compound	symmetry	case	theory	result
bixbyite In2O3	Ia-3	C on O's site next to W on In's site, charge +1, C1 symmetry	r²SCAN	d(C–W) at the defect 1.826 Å; total magnetic moment (spin contribution) 0 Bohr magnetons
m-hafnia	-	complex of a C dopant on an O site and a W dopant on a Hf site (C<sub>O</sub>–W<sub>Hf</sub>), charge state -2, 4-fold coordinated O site, C1 symmetry	PBEsol at r²SCAN's lattice	d(C–W) at the defect 1.994 Å